Simulation summary

We ran DFT-HSE06 on a 2D slab of BiSbSeTe2 and found that its calculated largest Eg near the Fermi energy is 1.095 eV and its calculated E_LUMO − E_HOMO is 1.095 eV.
We ran DFT-PBE on a C atom occupying a N lattice site (next to 1 Ge and 2 Si) in ordered Ge0.5Si2.5N4 [I-4, tetragonal] (doped with 12.5% carbon) and found that its calculated largest Eg near the Fermi energy is 2.520 eV and its calculated E_LUMO − E_HOMO is 0.000 eV.
We ran SCAN on a neutral In-on-Ga antisite in InGaMgO4 [R3m] (28-atom cell) and found that its calculated largest Eg near the Fermi energy is 2.294 eV and its calculated E_LUMO − E_HOMO is 2.294 eV.
Experiment gives SnS2 (P-3m1) a band gap of 2.1 eV (n-type). We ran r2SCAN+D3(BJ) on neutral S on the Sn site in 2H-SnS2 [P-3m1, trigonal] (27-atom simulation cell, +1% equibiaxial strain parallel to (0001)) and found that its calculated largest Eg near the Fermi energy is 1.468 eV and its calculated E_LUMO − E_HOMO is 1.468 eV.